Calculated properties

amorphous form of InGaZnO4, O atom (bonded to 2 In and 2 Zn; 3.04 Å from the defect) at an O vacancy holding one H (charge +1; as H on metal; the missing O was bonded to 1 In and 2 Ga; nearest metals Ga at 1.9 Å, Ga at 2.1 Å, In at 2.3 Å, Zn at 2.8 Å and Zn at 3.1 Å); LAK on r2SCAN geometries (remark: such values missed their lab check; a learned potential made the glass; includes a lasting rearrangement of the glass); quadrupole coupling C_Q of ¹⁷O: 1.45 MHz
dried amorphous SiO2 with 1.4 × 10¹⁴ free OH/cm² and strained, exposed surface Si, reaction C4H9S* → C4H8 + SH* at a full inhibitor layer of butanethiol (bound by BuSH → C4H9S* + H*; 0.7 per nm²), supercell area of 1.45 nm²; transition-state theory on HSE06-D3(BJ)//r2SCAN+rVV10 (remark: r2SCAN+rVV10 missed its lab check on layers' densities and losses; one patch of a glass that a learned potential made; the slab has a lower form); log10 of the net rate per site in s⁻¹, ignoring competing reactions (150 °C): -14.4; log10 of the net rate per site in s⁻¹, ignoring competing reactions (250 °C): -8.9; log10 of the net rate per site in s⁻¹, ignoring competing reactions (350 °C): -5.1; log10 of the net rate per site in s⁻¹, ignoring competing reactions (450 °C): -2.4